{"compound": "monoclinic HfO₂", "space_group": "P2₁/c", "system": "(Hᵢ + Ca_Hf) complex, charge -1, C1 symmetry, atom: the defect's H, with 1 O, 1 Ca and 1 Hf as neighbours", "method": "r²SCAN", "single-atom (Einstein) wavenumber (stiffest axis, with all other atoms held) [cm-1]": 3070, "single-atom (Einstein) wavenumber (middle axis, with all other atoms held) [cm-1]": 1241, "single-atom (Einstein) wavenumber (softest axis, with all other atoms held) [cm-1]": 759}
{"compound": "beta-Si₃N₄", "system": "N_Si, charge +1, Cs symmetry, atom: the defect's N, with 4 N as neighbours", "method": "r²SCAN", "single-atom (Einstein) wavenumber (stiffest axis, with all other atoms held) [cm-1]": 652, "single-atom (Einstein) wavenumber (middle axis, with all other atoms held) [cm-1]": 651, "single-atom (Einstein) wavenumber (softest axis, with all other atoms held) [cm-1]": 595}